Within r2SCAN+rVV10, the (110) surface plane of tetragonal NbNiAl$_2$ (space group P4/mmm, #123) (8.0 Å slab) is found to have a density of states within about 0.2 eV of the Fermi energy of 0.502 states/eV per atom.
A neutral H vacancy in H2NiSeO5 (space group C2/c) (36-atom cell) was studied in WC, where its calculated maximum bandgap in the neighbourhood of the Fermi energy equals 0.521 eV and its calculated occupied-unoccupied gap equals 0.173 eV.
The (110) surface of LaCoPdP2 (space group P4/nmm) (8.2 Å film) was studied in HSE, where its calculated VBM–CBM gap equals 0.00 eV.
The (11-20) surface of InMnGaF6 (space group P312) (10.9 Å film) was studied in HISS (remark: doubtful: it includes the strain energy of another functional's geometry), where its surface energy per unit area equals 0.33 J/m^2.
Within optB88-vdW, a Te-on-P substitution (8-fold site) in orthorhombic Zr$_3$Pd$_4$P$_4$ (space group Immm, #71) (1/12 substitution) is found to have a density of states within about 0.4 eV of the Fermi energy of 0.408 states/eV per atom.
Ir substituting for Nb (5-fold site) in gamma-Nb4N3 (space group I4/mmm) (1 in 20) was studied in HSE, where its density of states within about 0.4 eV of the Fermi energy equals 0.338 states/eV per atom.
Within HISS, the (010) surface plane of orthorhombic Y$_3$GaSi$_3$ (space group Imm2, #44) (10.4 Å slab) is found to have a calculated VBM–CBM gap of 0.00 eV.
Within HSE, a (100) film of Pd$_5$Ni$_7$ (approximately 12 Å in thickness, {10-12}-oriented in the parent hexagonal frame, germanium in place of the outermost palladium) is found to have a calculated VBM–CBM gap of 0.00 eV.
The (10-10) surface of Ca3PtAl3Sn2 (space group P-62m) (12.5 Å film) was studied in HSE, where its workfunction equals 3.33 eV.
Within r2SCAN+rVV10, the (100) surface plane of tetragonal Ti$_2$In$_5$ (space group P4/mbm, #127) (9.9 Å slab) is found to have a surface energy per unit area of 1.41 J/m^2.
MgCd7Ga (space group Fmm2) was studied in GGA-PBEsol, where its average distance from Ga to its 12 nearest neighbors equals 3.061 Å.
The neutral Hf vacancy (site 2 of 4) in trigonal Hf$_4$SSe$_5$Te$_2$ (space group P3m1, #156) (cell size N$_{atoms}$ = 36) was studied in mTASK, where its density of states within about 0.4 eV of the Fermi energy equals 0.085 states/eV per atom.
A Cd-on-Cu substitution (site 1 of 2) in monoclinic Cu$_3$AsS$_3$Se (space group Cm, #8) (1/12 substitution) was studied in HSE12s, where its density of states within about 0.4 eV of the Fermi energy equals 0.121 states/eV per atom.
Be substituting for Mg in MgSiO3 post-perovskite (space group Cmcm) (1 in 6) was studied in r²SCAN, where its substitutional energy equals 1.10 eV.
Within N12, a neutral In interstitial in InB4PSb4 (space group I-4) (30-atom cell, from the pure elements) (remark: doubtful: it includes the strain energy of another functional's geometry) is found to have a formation enthalpy of 3.57 eV.
Within GGA-PBEsol, YRhSb (space group F-43m) is found to have a lowest zone-centre optic mode frequency (negative when imaginary) of 123.1 1/cm.